* AbA/BcB/CaC-stacked 3-layer MoSe2, sites labeled bottom to top, uppercase for anions, carriers induced equally by top and bottom gates, Fermi-Dirac occupations at 300 K, frozen geometry: rev-vdW-DF2 (remark: not checked against measurements) carrier density in layer 1 from the bottom normalized to the total of 3×10¹³ holes/cm² 0.17, carrier density in layer 2 from the bottom normalized to the total of 3×10¹³ holes/cm² 0.53, carrier density in layer 3 from the bottom normalized to the total of 3×10¹³ holes/cm² 0.30, carrier density in layer 1 from the bottom normalized to the total of 1×10¹³ holes/cm² 0.15, carrier density in layer 2 from the bottom normalized to the total of 1×10¹³ holes/cm² 0.57, carrier density in layer 3 from the bottom normalized to the total of 1×10¹³ holes/cm² 0.29
* bilayer MoSSe with the S–S interface (Se–Mo–S/S–Mo–Se) and AbA BcB stacking, sites labeled bottom to top, uppercase for anions, carriers induced equally by top and bottom gates, Fermi-Dirac occupations at 300 K, frozen geometry: r2SCAN+rVV10 (remark: not checked against measurements) carrier density in layer 1 from the bottom normalized to the total of 3×10¹³ holes/cm² 0.47, carrier density in layer 2 from the bottom normalized to the total of 3×10¹³ holes/cm² 0.53, carrier density in layer 1 from the bottom normalized to the total of 1×10¹³ holes/cm² 0.47, carrier density in layer 2 from the bottom normalized to the total of 1×10¹³ holes/cm² 0.53, carrier density in layer 1 from the bottom normalized to the total of 0.3×10¹³ holes/cm² 0.47, carrier density in layer 2 from the bottom normalized to the total of 0.3×10¹³ holes/cm² 0.53
* pair of parallel-oriented MoSi2N4 septuple layers stacked AbBcBbA BcCaCcB from bottom to top, sites labeled bottom to top, uppercase for anions, carriers induced equally by top and bottom gates, Fermi-Dirac occupations at 300 K, frozen geometry: rev-vdW-DF2 (remark: not checked against measurements) carrier density in layer 1 from the bottom normalized to the total of 3×10¹³ holes/cm² 0.60, carrier density in layer 2 from the bottom normalized to the total of 3×10¹³ holes/cm² 0.40, carrier density in layer 1 from the bottom normalized to the total of 1×10¹³ holes/cm² 0.73, carrier density in layer 2 from the bottom normalized to the total of 1×10¹³ holes/cm² 0.27, carrier density in layer 1 from the bottom normalized to the total of 0.3×10¹³ holes/cm² 0.87, carrier density in layer 2 from the bottom normalized to the total of 0.3×10¹³ holes/cm² 0.13
* AbA/BcB/CaC-stacked 3-layer WSe2, sites labeled bottom to top, uppercase for anions, carriers induced equally by top and bottom gates, Fermi-Dirac occupations at 300 K, frozen geometry: rev-vdW-DF2 (remark: not checked against measurements) carrier density in layer 1 from the bottom normalized to the total of 3×10¹³ holes/cm² 0.19, carrier density in layer 2 from the bottom normalized to the total of 3×10¹³ holes/cm² 0.48, carrier density in layer 3 from the bottom normalized to the total of 3×10¹³ holes/cm² 0.33, carrier density in layer 1 from the bottom normalized to the total of 1×10¹³ holes/cm² 0.16, carrier density in layer 2 from the bottom normalized to the total of 1×10¹³ holes/cm² 0.55, carrier density in layer 3 from the bottom normalized to the total of 1×10¹³ holes/cm² 0.29
* bilayer WSSe with the Se–Se interface (S–W–Se/Se–W–S) and AbA BcB stacking, sites labeled bottom to top, uppercase for anions, carriers induced equally by top and bottom gates, Fermi-Dirac occupations at 300 K, frozen geometry: rev-vdW-DF2 (remark: not checked against measurements) carrier density in layer 1 from the bottom normalized to the total of 3×10¹³ holes/cm² 0.46, carrier density in layer 2 from the bottom normalized to the total of 3×10¹³ holes/cm² 0.54, carrier density in layer 1 from the bottom normalized to the total of 1×10¹³ holes/cm² 0.45, carrier density in layer 2 from the bottom normalized to the total of 1×10¹³ holes/cm² 0.55, carrier density in layer 1 from the bottom normalized to the total of 0.3×10¹³ holes/cm² 0.45, carrier density in layer 2 from the bottom normalized to the total of 0.3×10¹³ holes/cm² 0.55
* antiparallel WS2-on-MoS2 heterobilayer with AbA CbC stacking, bottom-up stacking notation, uppercase anions, strained into a commensurate 1×1 cell, clamped-ion calculation with symmetric dual-gate doping and 300 K carriers: DFT (LDA) (remark: not checked against measurements) carrier density in layer 1 from the bottom normalized to the total of 3×10¹³ holes/cm² 0.46, carrier density in layer 2 from the bottom normalized to the total of 3×10¹³ holes/cm² 0.54, carrier density in layer 1 from the bottom normalized to the total of 1×10¹³ holes/cm² 0.45, carrier density in layer 2 from the bottom normalized to the total of 1×10¹³ holes/cm² 0.55, carrier density in layer 1 from the bottom normalized to the total of 0.3×10¹³ holes/cm² 0.45, carrier density in layer 2 from the bottom normalized to the total of 0.3×10¹³ holes/cm² 0.55
* 3R-stacked bilayer WS2 (AbA BcB), sites labeled bottom to top, uppercase for anions, carriers induced equally by top and bottom gates, Fermi-Dirac occupations at 300 K, frozen geometry: DFT (LDA) (remark: not checked against measurements) carrier density in layer 1 from the bottom normalized to the total of 3×10¹³ holes/cm² 0.47, carrier density in layer 2 from the bottom normalized to the total of 3×10¹³ holes/cm² 0.53, carrier density in layer 1 from the bottom normalized to the total of 1×10¹³ holes/cm² 0.46, carrier density in layer 2 from the bottom normalized to the total of 1×10¹³ holes/cm² 0.54, carrier density in layer 1 from the bottom normalized to the total of 0.3×10¹³ holes/cm² 0.46, carrier density in layer 2 from the bottom normalized to the total of 0.3×10¹³ holes/cm² 0.54
* 180°-twisted HfSe2 bilayer with AbC AcB stacking, sites labeled bottom to top, uppercase for anions, carriers induced equally by top and bottom gates, Fermi-Dirac occupations at 300 K, frozen geometry: r2SCAN+rVV10 (remark: not checked against measurements) carrier density in layer 1 from the bottom normalized to the total of 3×10¹³ holes/cm² 0.55, carrier density in layer 2 from the bottom normalized to the total of 3×10¹³ holes/cm² 0.45, carrier density in layer 1 from the bottom normalized to the total of 1×10¹³ holes/cm² 0.61, carrier density in layer 2 from the bottom normalized to the total of 1×10¹³ holes/cm² 0.39, carrier density in layer 1 from the bottom normalized to the total of 0.3×10¹³ holes/cm² 0.70, carrier density in layer 2 from the bottom normalized to the total of 0.3×10¹³ holes/cm² 0.30